crystal & space group & case & theory & remark & isotropic hyperfine interaction with the ²⁹Si nucleus [MHz] & ²⁹Si dipolar hyperfine coupling T (A∥ = a$_{iso}$ + 2T) [MHz] \\
\hline
diamond cubic Si & Fd-3m & Pt on Si's site next to Se on Si's site, charge 0, spin 1, about C3v symmetry, nucleus: Si with 1 Pt at 2.32 Å and 3 Si at 2.34 to 2.36 Å, 2.32 Å from the atom with the most spin, mean of 3 alike & DD-PBE0 on HSE06 geometries & the ground state is unsure; sensitive to the k-mesh; rough, as it's sensitive to the k-mesh; the isotropic part lacks core polarization & -49.3 & -9.32 \\
3C-SiC & F$\bar{4}$3m, #216 & Zn-on-Si substitution (Zn$_{Si}$), 3C polytype, charge +1, spin 3/2, about Td symmetry, nucleus: Si with 4 C at 1.88 to 1.89 Å, 3.59 Å from the atom with the most spin, mean of 6 alike & DD-PBE0 on HSE06 geometries & the isotropic part lacks core polarization & 0.60 & -0.11 \\